DFT results

r2SCAN predicts that interstitial-type H defect near the interface of a monoclinic HfO2(001) layer on non-crystalline SiO2 (depth of 0.2 Å in amorphous SiO2 from interface 2, 1 O neighbor(s) in charge state +2, 1 Hf and 1 Si neighbor(s) in charge state -1) (remark: one site in one model; the same calculation in HSE06 missed its lab check) has an ε(+1/-1) − E_VBM (monoclinic HfO2) of 3.30 eV.